Calculations on a neutral Cu-on-Pt antisite in PtCu2Al [I-4m2] (32-atom cell, from the pure elements) with mBEEF (remark: doubtful: it includes the strain energy of another functional's geometry) yield a formation energy E_f of 1.46 eV.
With GGA-PBEsol, we obtain for a neutral P vacancy (4-fold site) in Ca2Pt7ZnP3 [I-4m2] (26-atom cell, from the pure elements) a formation energy E_f of 2.83 eV.